DFT results

Cu_3 on Si(100)-(2×1) fully terminated by H at one H per dimer atom, lowest total energy among the structures sampled, no cluster-surface reaction
functional: rev-vdW-DF2
remark: the same calculation in r2SCAN+rVV10 missed its lab check; an atom lies within the surface; includes the cost of raising sunken adatoms to the surface; rests on an intact structure that is metastable against reacting with the surface; the flat form isn't level
Eb/n relative to isolated adatoms (positive = attractive): 0.44 eV
detachment energy of one atom to an isolated adatom: 0.52 eV

a free-standing (110) film of 12 cation layers cut from polar orthorhombic (Pca21) HfO2, polar axis c, bare
functional: r2SCAN+rVV10
remark: not checked against measurements; the k-mesh can miss a band edge
χ (bulk CBM, two-surface average): 1.25 eV